transition-state theory on ωB97M-V//r2SCAN+rVV10 gives the reaction O-H* + Y(MeCp)3 → O-Y(MeCp)2* + MeCpH (Y(MeCp)3 = tris(methylcyclopentadienyl)yttrium) at a full inhibitor layer of (dimethylamino)trimethylsilane (bound by SiMe3(NMe2) + H* → SiC3H9* + C2H7N; 2.5 per nm²), less one molecule per cell, on a-HfO₂ with an OH site density of 6.7 sites/nm² (1.19 nm² cell, gas at 10 Pa) (remark: not checked against measurements; one patch of a glass that a learned potential made; with estimated vibrations) a Arrhenius activation energy of the reaction from the adsorbed state (250 °C) of 1.46 eV, a log10 of the rate constant of the reaction from the adsorbed state in s⁻¹ (250 °C) of -3.3, a log10 of the reverse rate constant in s⁻¹ (250 °C) of 5.9 and a log10 of the reaction probability per collision (250 °C) of -10.1.
transition-state theory on rev-vdW-DF2//r2SCAN+rVV10 predicts that the reaction [C2H3O2]* + CoCp2 → C5H5* + [C2H3O2]Co(C5H5)* (CoCp2 = bis(cyclopentadienyl)cobalt) at a full inhibitor layer of acetic acid (bound by AcOH → C2H3O2* + ½ H2; 7.6 per nm²) on clean Ru(0001) surface (1.57 nm² cell, gas at 10 Pa) (remark: not checked against measurements; from a constrained structure, not a true saddle; with estimated vibrations) has a Arrhenius activation energy of the reaction from the adsorbed state (250 °C) of 5.43 eV, a log10 of the rate constant of the reaction from the adsorbed state in s⁻¹ (250 °C) of -40.5 and a log10 of the reaction probability per collision (250 °C) of -55.2.
transition-state theory on rev-vdW-DF2//r2SCAN+rVV10 predicts that the reaction RuCp2 → Ru(C5H5)* + C5H5* (opening one of the surface's Si-O bonds; RuCp2 = bis(cyclopentadienyl)ruthenium) on amorphous SiO₂ with a surface F density of 4.1 nm⁻² (1.45 nm² cell, gas at 10 Pa) (remark: this method missed its lab check on sticking probabilities; one patch of a glass that a learned potential made; the slab has a lower form) has a Arrhenius activation energy of the reaction from the adsorbed state (250 °C) of 3.35 eV, a log10 of the rate constant of the reaction from the adsorbed state in s⁻¹ (250 °C) of -19.7, a log10 of the reverse rate constant in s⁻¹ (250 °C) of 11.4 and a log10 of the forward rate per site in s⁻¹, ignoring the reverse reaction (250 °C) of -27.6.
transition-state theory on r2SCAN+rVV10 gives the reaction AlCl3 → AlCl2* + Cl* at a full inhibitor layer of butanethiol (bound by BuSH → C4H9S* + ½ H2; 6.1 per nm²) on clean W(110) surface (1.48 nm² cell, gas at 10 Pa) (remark: not checked against measurements; from a constrained structure, not a true saddle; the inhibitors move aside, over an unknown barrier; the top may be a constrained point on the way into the layer; with estimated vibrations) a Arrhenius activation energy of the reaction from the adsorbed state (250 °C) of 2.84 eV, a log10 of the prefactor of the reaction from the adsorbed state in s⁻¹ (250 °C) of 12.8, a log10 of the rate constant of the reaction from the adsorbed state in s⁻¹ (250 °C) of -14.5, a log10 of the reverse rate constant in s⁻¹ (250 °C) of -8.7 and a log10 of the reaction probability per collision (250 °C) of -27.5.
transition-state theory on r2SCAN+rVV10 gives the reaction AlHMe2 → C2H6Al* + H* (by C-H scission, on the surface's metal atoms; AlHMe2 = hydridodimethylaluminium) at a full inhibitor layer of butanethiol (bound by BuSH → C4H9S* + ½ H2; 5.6 per nm²), less one molecule per cell, on clean TiN (100) facet (1.78 nm² cell, gas at 10 Pa) (remark: not checked against measurements; from a constrained structure, not a true saddle; the inhibitors move aside, over an unknown barrier; the reference layer relaxed to a lower form; with estimated vibrations) a Arrhenius activation energy of the reaction from the adsorbed state (250 °C) of 1.33 eV, a log10 of the prefactor of the reaction from the adsorbed state in s⁻¹ (250 °C) of 13.2, a log10 of the rate constant of the reaction from the adsorbed state in s⁻¹ (250 °C) of 0.4 and a log10 of the reaction probability per collision (250 °C) of -8.1.
transition-state theory on r2SCAN+rVV10 predicts that the reaction HfCl4 → HfCl3* + Cl* at a full inhibitor layer of isopropanol (bound by iPrOH → C3H7O* + ½ H2; 3.4 per nm²), less one molecule per cell, on clean Cu(111) surface (1.48 nm² cell, gas at 10 Pa) (remark: not checked against measurements; a lower path may exist; with estimated vibrations) has a Arrhenius activation energy of the reaction from the adsorbed state (250 °C) of 0.31 eV, a log10 of the prefactor of the reaction from the adsorbed state in s⁻¹ (250 °C) of 13.1, a log10 of the rate constant of the reaction from the adsorbed state in s⁻¹ (250 °C) of 10.1, a log10 of the reverse rate constant in s⁻¹ (250 °C) of 10.5 and a log10 of the forward rate per site in s⁻¹, ignoring the reverse reaction (250 °C) of 4.1.